Computed values

Calculations on CdZn3Te4 [R3m] (+3% uniaxial strain along [11-20]) with PBEsol yield a lowest optical phonon at the zone centre (negative if imaginary) of 27.49 cm⁻¹. Calculations on YAgMgCa [#216] (+3.6% [110] uniaxial strain, lateral dimensions fixed) with r2SCAN yield a lowest optical phonon at the zone centre (negative if imaginary) of 51.05 cm⁻¹. With r2SCAN+D3(BJ), we obtain for ZrHf<sub>2</sub>Se<sub>2</sub>Te<sub>4</sub> [#156] (under uniaxial strain of +1.6% in the [11-20] direction) a lowest optical phonon at the zone centre (negative if imaginary) of 16.61 cm⁻¹. Calculations on Cu<sub>2</sub>Cd<sub>2</sub>Ca<sub>3</sub>As<sub>4</sub> [#164] ((11-20) plane strained biaxially by -2.25%) with r2SCAN yield a lowest optical phonon at the zone centre (negative if imaginary) of 50.78 cm⁻¹. Calculations on Co<sub>2</sub>LiP<sub>2</sub> [#139] (fixed MgCo<sub>2</sub>P<sub>2</sub> cell) with SevenNet-l3i5 (machine-learned potential) yield a lowest optical phonon at the zone centre (negative if imaginary) of 203.2 cm⁻¹. With PET-MAD-S 1.6 (machine-learned potential), we obtain for ZnAu<sub>4</sub>Mg<sub>3</sub> [#123] a lowest optical phonon at the zone centre (negative if imaginary) of 41.52 cm⁻¹. Calculations on CdK<sub>2</sub>GeS<sub>4</sub> [#82] with r2SCAN yield a lowest optical phonon at the zone centre (negative if imaginary) of 59.92 cm⁻¹, a mean electronic relative permittivity of 4.186, a long-wavelength refractive index (mean over directions) of 2.046 and a birefringence (extraordinary less ordinary index) of -0.096. Calculations on AlRuSr<sub>2</sub>O<sub>6</sub> [#225] ((001) plane strained biaxially by +1%) with MACE-MPA-0 (machine-learned potential) (remark: not the ground state) yield a lowest optical phonon at the zone centre (negative if imaginary) of -46.82 cm⁻¹. Calculations on Nb<sub>4</sub>TiTaSi<sub>4</sub> [#83] ((001) plane strained biaxially by +1%) with r2SCAN yield a lowest optical phonon at the zone centre (negative if imaginary) of 105.3 cm⁻¹. With PBEsol, we obtain for Al<sub>2</sub>ZnW [#119] a lowest optical phonon at the zone centre (negative if imaginary) of 136.5 cm⁻¹. Calculations on gamma-H<sub>4</sub>NBr (+1.5% [100] uniaxial strain, lateral dimensions fixed) with rVV10 yield a lowest optical phonon at the zone centre (negative if imaginary) of 72.69 cm⁻¹. With r2SCAN, we obtain for AlPtRuNb [#119] a lowest optical phonon at the zone centre (negative if imaginary) of 126.0 cm⁻¹.